Calculated properties

GFN1-xTB (tight binding) predicts that AgCuCl2 (P3m1) (under 6 GPa pressure) has a V/N of 20.5 A^3/atom.

GGA-PBE gives PbSiGe2 (Cm) a V/N of 27.1 A^3/atom.

PET-MAD-S 1.6 (machine-learned potential) predicts that BaAlSi (P-6m2) has a V/N of 27.7 A^3/atom.

rSCAN predicts that Fe2InO4 (R-3m) (no spin) has a V/N of 10.8 A^3/atom.